DFT results

With HSE06, we obtain for an O vacancy near the interface of amorphous Al₂O₃ on bixbyite In₂O₃(001) (1.9 Å from interface 1 in a-Al₂O₃, coordinated by 3 Al) (remark: one site in one model) a net magnetic moment (spin only) in charge state 0 of 0.00 μ_B and a shortest Al···Al separation across the vacancy, charge state 0 of 2.69 Å. With r2SCAN+rVV10 on rescaled rev-vdW-DF2 geometries, we obtain for subsurface boron occupying an interstitial position in Pt(111) (2.1 × 10¹⁴ B atoms/cm², most stable position in the 2.15–4.3 Å depth range) (remark: the same calculation in rev-vdW-DF2 missed its lab check on pure metals) an incorporation energy of B with μ_B = E(BH₃) − 3/2 E(H₂) (gas-phase molecules, negative when exothermic) of -1.40 eV and a relative energy (on-surface boron taken as zero) of 0.30 eV. With transition-state theory on optB88-vdW//r2SCAN+rVV10, we obtain for HfI4 adsorbed on a full inhibitor layer of (dimethylamino)trimethylsilane (bound by SiMe3(NMe2) + H* → SiC3H9* + C2H7N; 2.5 per nm²), less one molecule per cell, on amorphous HfO2 with 6.7 OH per nm² (1.19 nm² cell) (remark: not checked against measurements; it binds more strongly between the inhibitors; one patch of a glass that a learned potential made; with estimated vibrations) an Arrhenius activation energy of molecular desorption at 250 °C of 1.19 eV, a log10 of the rate coefficient for molecular desorption in s⁻¹ at 150 °C of 5.0, a log10 of the rate coefficient for molecular desorption in s⁻¹ at 250 °C of 7.8 and a log10 of the rate coefficient for molecular desorption in s⁻¹ at 350 °C of 9.6. Calculations on the reaction O-H* + HfCl4 → O-HfCl3* + HCl at a full inhibitor layer of (dimethylamino)trimethylsilane (bound by SiMe3(NMe2) + H* → SiC3H9* + C2H7N; 2.5 per nm²), less one molecule per cell, on amorphous Si₂N₂O (1.7 NH₂/nm², 3.4 OH/nm², 3.4 NH/nm²) (supercell area 1.18 nm², p_gas = 10 Pa) with transition-state theory on optB88-vdW//r2SCAN+rVV10 (remark: not checked against measurements; its edge-sharing tetrahedra may be unusually reactive; no saddle was found; one patch of a glass that a learned potential made; the products lie above the transition state; the slab has a lower form; with estimated vibrations) yield a log₁₀ of the net reaction rate per surface site (s⁻¹) at 150 °C, side reactions ignored of 4.0, a log₁₀ of the net reaction rate per surface site (s⁻¹) at 250 °C, side reactions ignored of 3.5 and a log₁₀ of the net reaction rate per surface site (s⁻¹) at 350 °C, side reactions ignored of 2.8. Calculations on an adlayer of iPr-dad on Si-terminated NiSi2(111) (1.54 nm² cell, iPr-dad: 1,4-diisopropyl-1,4-diazabutadiene) with optB88-vdW//rev-vdW-DF2 (remark: not checked against measurements; the surface itself rearranges; a forced packing, past saturation) yield an E_ads per adsorbate at 2.6 nm⁻² (average, negative = bound) of -1.27 eV and an E_ads per adsorbate at 3.3 nm⁻² (average, negative = bound) of 0.23 eV. With rev-vdW-DF2, we obtain for an adlayer of atomic Si on Si/Ti-terminated C54-TiSi2(131) (axes a < b < c) (periodic surface cell of 1.11 square nanometres) (remark: not checked against measurements; the surface itself rearranges; at best metastable in rev-vdW-DF2) a mean formation energy per adsorbate at 18.1 per nm², against SiH₄(g) and H₂(g) of -0.08 eV. With RPBE on rescaled rev-vdW-DF2 geometries, we obtain for Ru in place of one N atom 2.4 Å below the N-terminated ε-TaN(10-11) surface (Ru displaced from the lattice site after relaxation) (remark: the same calculation in rev-vdW-DF2 missed its lab check on pure metals; metastable, as a structure with a displaced host atom lies over 1 eV lower) a substitution energy (Ru taken from solid Ru, N returned to gaseous NH3 minus 3/2 H2) of 5.61 eV and an energy of the impurity at this site relative to the same kind of site 4.8 Å deep (negative means more stable here) of -0.47 eV. Calculations on the reaction [C4H9S]* + MoO2Cl2 → Cl* + [C4H9S]MoO2Cl at a full inhibitor layer of butanethiol (bound by BuSH + OH* → C4H9S* + H2O; 2.7 per nm²) on a-TiO₂ (4.1 OH/nm²) (1.46 nm² periodic slab model) with optB88-vdW//r2SCAN+rVV10 (remark: not checked against measurements; in the adsorbed product the ligand only bridges to the surface; one patch of a glass that a learned potential made) yield an adsorbed-product state energy with respect to the isolated reactants of -1.35 eV. Calculations on the gas-phase ion-pair formation e⁻ + AlF3(NCMe) → AlF2(NCMe)⁺ + F⁻ + e⁻ (NCMe: acetonitrile) with r2SCAN-D4//ωB97X-D3(BJ) (remark: not checked against measurements) yield an Eth (thermochemical, 0 K) of 9.62 eV. With RPBE ΔSCF on r2SCAN+rVV10 geometries, we obtain for an N atom (bonded to 3 Si, and to Ir of the surface) of intact adsorbed trisilylamine on (2×2)-O_fcc/Ir(111) at θ_O = 0.25 (coverage 0.98 × 10¹⁴ cm⁻²) (remark: its lab check passed, but had no case like this; at best metastable, as a reacted form is lower) a binding energy of the N 1s photoemission line (zero at the Fermi level, calibrated using one measured line) of 397.99 eV. With ωB97M-V//ωB97X-D3(BJ), we obtain for the gas-phase dissociation SnMe3(SMe)⁻ → SnMe2(SMe)⁻ + CH3 (remark: not checked against measurements; the ion is at best metastable) a reaction energy for dissociation at 0 K of 0.73 eV. Calculations on oxygen incorporated on the arsenic sublattice in CuAu-I Ga₀.₅Al₀.₅As (atomically ordered alloy, growth limit most favourable to defect formation, oxygen and arsenic chemical potentials of -5.28 and -0.9 eV, respectively, measured from the elements) with r2SCAN with HSE06 band edges (remark: not checked against measurements) yield an E_f(q = +1, EF = E_VBM) of 1.96 eV, an E_f(q = -1, EF = E_VBM) of 4.12 eV, an E_f(q = -2, EF = E_VBM) of 6.30 eV and a midgap formation energy of 2.89 eV. Calculations on the L12 Al3Sc(111) / one sheet of graphene / L12 Al3Sc(111) junction (listed from the bottom up, matched at 3:16:3 surface cells, strained by up to 0.9%, each crystal's close-packed rows turned from the last one's by 30° then 30°, the two leads aligned, taking the sheet's zigzag rows) with PBEsol + Landauer transport (remark: the same calculation in r2SCAN missed its lab check on sharp joins of pure metals; an idealized interface) yield a specific resistance of 22.5 fΩ m², an average probability of electron reflection of 92.6 % and an area-normalized Landauer conductance of 0.04106 ×10¹⁵ S/m². With rev-vdW-DF2, we obtain for CH₃C(CH₂)OH on MnP-type RhSi(011), Si-terminated, in the b < a < c axis setting a nearest-neighbour C_ads–Si_surf distance of 2.08 Å, a r_max(C–C), adsorbate-internal bonds of 1.48 Å and a carbon–oxygen bond length in the adsorbate of 1.31 Å. Calculations on the gas-phase dissociative ionization e⁻ + SiMe2(OMe)2 → SiMe(OMe)2⁺ + CH3 + 2 e⁻ with ωB97M-V//ωB97X-D3(BJ) (remark: not checked against measurements) yield an Eth (thermochemical, 0 K) of 9.96 eV. With binary-encounter-Bethe (BEB) theory on Hartree-Fock orbitals with an ωB97M-V threshold, we obtain for gaseous Sn(vinyl) (name: vinyltin) (remark: not checked against measurements) a total EI cross section (50 eV) of 9.95 Å², a total EI cross section (70 eV) of 9.81 Å², a total EI cross section (100 eV) of 9.02 Å², a total EI cross section (200 eV) of 6.64 Å², a total EI cross section (500 eV) of 3.69 Å² and a total EI cross section (1000 eV) of 2.19 Å². With ωB97M-V/SMD//B3LYP-D4, we obtain for Ga–As bond cleavage in Ga(OH)₂(H₂O)-AsH₂ (a cluster model of GaAs) by OH⁻ in aqueous solution (hydrolytic pathway, 1 M etchant, 4 added explicit waters) (remark: this method missed its lab check; no saddle was found, so a constrained structure stands in for it; includes the metal's uptake of water; the metal may hold too few waters) an electronic energy of the first transition state relative to the separated reactants (Ga-O forms and Ga-As breaks) of -35.9 kJ/mol. With PBEsol on r2SCAN geometries, we obtain for Ag on Ti's site in amorphous TiSi (mean over sites) (remark: not checked against measurements; a learned potential made the glass; some hops differ from the host atom's; only 2 sites gave a value; sites were chosen for an easy hop of the host's atom) a Q − Q_self for the vacancy hop, with Ti as the self-diffusing atom (barrier difference less binding) of -0.60 eV. With r2SCAN-D4//ωB97X-D3(BJ), we obtain for the gas-phase dissociative ionization e⁻ + MoO2Cl(OH) → MoO2(OH)⁺ + Cl + 2 e⁻ (remark: not checked against measurements) an Eth (thermochemical, 0 K) of 13.31 eV. With RPBE, we obtain for the Ti adatom on TiSi(110) (FeB-type, Si-terminated) (most stable of the surface-atom displacements tried in the original surface cell) (remark: not checked against measurements; its lowest form is Ti on Si's site plus Si adatom; uses lower magnetic states in which it wasn't relaxed; this form of the face wouldn't be stable in equilibrium) a ΔEf^eff vs. stoichiometric bulk at 300 °C of 0.99 eV. With B3LYP-D4/C-PCM, we obtain for the reaction of aqueous HF with Ge(SiH₃)₃-H (a cluster model of SiGe) that breaks the Ge-H bond (microsolvated by 3 additional H2O, c(etchant) = 1 mol/L, direct path without an adduct) (remark: this method missed its lab check; ωB97M-V's barriers for Ge and SiGe are far above those from measured etch rates) a Gibbs free energy rise ΔG (25 °C, between the two barrier-defining points of ωB97M-V) of 146.2 kJ/mol. With a collision-limit estimate on ωB97M-V//PBE0-D3(BJ), we obtain for the gas-phase reaction Si(iPr)(NMe2)3 → Si(NMe2)3 + iPr (remark: not checked against measurements) a log10 of an upper bound on the high-pressure rate constant in s⁻¹ at 200 °C of -18.5, a log10 of an upper bound on the high-pressure rate constant in s⁻¹ at 300 °C of -11.6 and a log10 of an upper bound on the high-pressure rate constant in s⁻¹ at 400 °C of -6.7. Calculations on a Ga atom (with a share of the trapped electrons; neighbours O at 1.88, 1.88 and 1.94 Å; nearest metal In at 2.84 Å; 1.5 Å from the defect) at an O vacancy (charge 0; the missing O was bonded to 2 In and 1 Ga; nearest metals Ga at 1.5 Å, In at 1.8 Å, In at 2.5 Å, Ga at 3.4 Å and Zn at 3.5 Å) in a-In–Ga–Zn–O with cation ratio In:Ga:Zn = 3:1:2 with r2SCAN ΔSCF (remark: not checked against measurements; a learned potential made the glass) yield a Ga 2p core-level binding energy shift relative to the Ga average in the defect-free film of -0.14 eV. With HISS, we obtain for near-interface C_Si in SiO₂/4H-SiC (polar faces) (0.8 Å into the 4H-SiC from interface 1, the Si face, (0001), of 4H-SiC against SiO2, at a site bonded to 3 C + 1 O) (remark: one site in one model; not converged with the cell's size; the same calculation in HSE06 missed its lab check) a disproportionation energy U_eff for 2 D^q → D^(q+1) + D^(q−1), q = -1 of 0.07 eV. With LAK on r2SCAN geometries, we obtain for an O atom (bonded to 2 In and 1 Ga; 3.23 Å from the defect) at interstitial H (charge -1; as a hydroxyl; nearest metals In at 2.5 Å, In at 2.7 Å, Ga at 2.9 Å, In at 3.0 Å and Ga at 3.0 Å) in amorphous InGaZnO4 of low density (5.53 g/cm³) (remark: such values missed their lab check; a learned potential made the glass; it may ionize in a larger cell; metals trap two of the electrons, and in HSE06 such forms are almost never as stable as charge +1) a ¹⁷O quadrupole coupling C_Q (eQV_zz/h) of 4.79 MHz. Calculations on gaseous CFCl3⁺ (doublet, in loosely held pieces, cation of: trichlorofluoromethane) with ωB97X-D3(BJ) yield a zero-point energy EZP of 0.300 eV, a lowest normal-mode frequency (harmonic) of 55 cm-1 and a maximum harmonic vibrational wavenumber of 1410 cm-1. With PBEsol, we obtain for amorphous Al8Mo3 (melt-quenched) (remark: a learned potential made the glass) a density (ρ) of 4.79 g/cc and a volume change from the C2/m crystal with as many atoms (uncertain by 0.5 points or more) of 7.1 %. Calculations on the gas-phase reaction MgMe2 + H2O → MgMe(OH) + CH4 with PBE0-D3(BJ) (remark: not checked against measurements; the reactants first form a complex; the barrier from the reactants' complex may be much higher) yield an apparent enthalpy barrier of the single step at 298 K, relative to infinitely separated reactants of -40.7 kJ/mol and a ΔS_act at 298 K, 1 bar (one step, reactants at infinite separation) of -124 J/(mol K). Calculations on gaseous GaCl(NH2) (name: amidochlorogallium) with ωB97M-V//ωB97X-D3(BJ) yield a ΔE_relax (cation, neutral geometry → cation geometry) of -1.33 eV and an anion relaxation energy (E_relaxed − E_neutral geometry) of -0.59 eV. Calculations on one N2 molecule in glassy Si₄O₅N₂ (at one cell's bottleneck, in a ring of 7 Si, 3 N and 4 O atoms, centred 2.13 Å from the nearest atom of the undisturbed glass, closest contact N to O 2.53 Å, at the transition state) with r2SCAN+rVV10 (remark: a learned potential made the glass) yield a net Bader charge on the molecule of -0.06 e, a length of the intramolecular bond (r_intra) of 1.115 Å, a maximum host-atom displacement of 0.39 Å and a glass-network distortion energy ΔE_dist of 0.40 eV. With r2SCAN + T-matrix and Boltzmann transport, we obtain for interstitial Zn in 3C-SiC in F-43m (charge +2, no free-carrier scattering, 1e20 defects/cm³) (remark: this method missed its lab check on dopants that give free carriers; the defect's scattering is probably a little low; may not be converged in the phonon mesh) a lattice thermal conductivity at 300 K with defect scattering from force-constant changes only (defect mass neglected) of 298 W/m-K. With r2SCAN+rVV10, we obtain for the reaction MoCl5 → MoCl4* + Cl* on a-SiO₂ with 4.1 F/nm² (1.45 nm² periodic slab model) (remark: not checked against measurements; one patch of a glass that a learned potential made; the slab has a lower form) an adsorbed-product state energy with respect to the isolated reactants of -0.94 eV.